DFT results

Task: estimate the DFT (PBEsol) result for a (10$\bar{1}$0)-cut slab of MnNbAs$_{2}$ (~9 Å thick, outermost As replaced by Sn).
Answer: net magnetization 0.81 Bohr magnetons per atom

Task: estimate the HSE06 hybrid DFT result for a sheet of W2MoS3Se3.
Answer: calculated maximum bandgap in the neighbourhood of the Fermi energy 2.335 eV and calculated electronic gap between occupied and empty levels 2.335 eV

Q: What does HSE06+D3(BJ)-ATM give for the (10-10) surface of Sc2InN3 (P-3m1) (11.1 Å film)?
A: The EA is 3.19 eV.

Task: estimate the r2SCAN meta-GGA result for the (010) face of ordered In$_{0.5}$Al$_{0.5}$N (No. 33) (13.3 Å thick film).
Answer: valence band maximum below the vacuum level 5.77 eV